- SiGe3O8 (No. 5), -2.4% biaxial strain parallel to (010): GLLB-SC hole conductivity effective mass (directional harmonic mean) 3.476 m0